Calculated properties

When a freestanding (111)-oriented ZrO2 thin film 5 cation layers thick, cut from the ferroelectric orthorhombic Pca2_1 phase (polar c direction, ε∥ = +3% (biaxial), each 49 Å² cell carrying 1 extra OH⁻ on its positive surface and 1 extra H⁺ on its negative surface) is calculated with PBEsol on r²SCAN+rVV10 geometries (remark: not checked against measurements; sensitive to the arrangement of H), the vacuum level at the polarization's positive face minus that at its negative face is 0.72 eV.